DFT results

Q: What does DFT-PBEsol give for a Ge-on-Pd substitution (Ge_Pd) in CsCl-type AlPd (1 out of 16) (remark: doubtful)?
A: The substitution energy E_sub is 2.32 eV.

Task: estimate the DFT-HSE06 result for an As-on-Sb substitution (As_Sb) in NiCa6Sb2 in P-62m (1 out of 12).
Answer: substitution energy E_sub -0.11 eV

Q: What does DFT-r2SCAN give for a Sn-on-Ge substitution (Sn_Ge) (next to 6 Cu and 3 Rh) in RhCuGe in P-62m (1 out of 9)?
A: The substitution energy E_sub is 0.55 eV.

Q: What does DFT-r2SCAN give for a Ta-on-Ca substitution (Ta_Ca) (site 3 of 3) in ordered Sr0.25Ca0.75Cu in P3m1 (1 out of 12) (remark: doubtful)?
A: The substitution energy E_sub is 2.91 eV.